We ran BLYP on a W_Zr center in α-zirconium monosilicide (space group Pnma) (6.25% W-doped) and found that its DOS within ~0.4 eV of EF is 0.340 states/eV per atom. We ran r²SCAN on Ta2SiC (space group P4/mmm) and found that its DOS within ~0.4 eV of EF is 0.428 states/eV per atom, its modulus of rigidity (Hill average) is 126.5 GPa, its Young's modulus (Voigt–Reuss–Hill average) is 319.1 GPa, its mixing enthalpy with respect to Fm-3m TaC and Fm-3m TaSi is 449.6 meV/atom, its polycrystalline Poisson's ratio ν (Hill average) is 0.261 and its polycrystalline longitudinal sound velocity is 5.726 km/s. We ran PBEsol on In4NSbAs2 (space group P1) and found that its DOS within ~0.4 eV of EF is 0.212 states/eV per atom. When a neutral V_Sb center in gold antimonide (Au5Sb) (space group R32) (periodic cell with 24 atoms) is calculated with PBEsol, the DOS within ~0.4 eV of EF is 0.330 states/eV per atom.